At the r²SCAN level, a (111)-oriented Sc₂Zn₂In surface (P4/mbm) shows an E_vac − EF of 3.81 eV.

According to an optimally tuned hybrid (PBE-based, with a spin-orbit correction), Ba₂Ag₂HfSe₅ (C2/m) has a calculated Eg^dir − Eg (optimally tuned hybrid) of 0.39 eV.